Calculated properties

Al$_5$P$_2$As$_2$Sb (R3m) by PBEsol -> Voigt–Reuss–Hill shear modulus 38.78 GPa, Hill-averaged Young's modulus 98.65 GPa, elastic modulus C$_{11}$ 130.9 GPa, elastic modulus C$_{12}$ 45.58 GPa, elastic modulus C$_{13}$ 38.43 GPa
HfPtS$_3$Te (P3m1) by rVV10 -> V/N 23.1 Å^3/atom
NbPt$_2$Zn$_3$ (P4/mmm) by r2SCAN -> calculated bandgap 0.00 eV
Y$_3$CuZn$_2$ (P$\bar{3}$m1) by HSE06 -> DOS within ~0.2 eV of E$_F$ 0.662 states/eV per atom
CoNiW$_2$P$_4$ (P$\bar{3}$m1) by SevenNet-l3i5 (machine-learned potential) -> V/N 13.4 Å^3/atom
Sr$_3$Hf$_3$Sb$_2$P$_4$ (P$\bar{1}$), with the lattice vectors of Ba$_3$Hf$_3$Sb$_2$P$_4$ by WC -> DOS within ~0.4 eV of E$_F$ 0.235 states/eV per atom
CdSnTeO6 (P312) by SevenNet-l3i5 (machine-learned potential) -> lowest optical phonon frequency at Γ (imaginary shown as negative) 99.08 cm-1
In$_4$Ga$_2$P$_3$As$_3$ (Pmm2) by PBEsol -> Voigt–Reuss–Hill shear modulus 33.35 GPa, Hill-averaged Young's modulus 85.36 GPa, ν (Hill average) 0.280, Vickers hardness (empirical model) 5.036 GPa, polycrystalline longitudinal sound velocity 4.625 km s⁻¹